With ωB97M-V/SMD//B3LYP-D4, we obtain for the intermediate in the aqueous cleavage of the Si-Br bond of Si(SiH3)3-Br (a cluster model of silicon after a halogen's etch) by HF2⁻ (2 further explicit waters, etchant at 1 mol/L, associative path; at this point: adduct) a Si-Br Wiberg bond order (bond to the leaving group) of 0.24, an intrinsic atomic orbital charge on the central Si of 0.45 e, an intrinsic atomic orbital charge on the leaving Br of -0.70 e and a Si-F Wiberg bond order (new bond) of 0.46.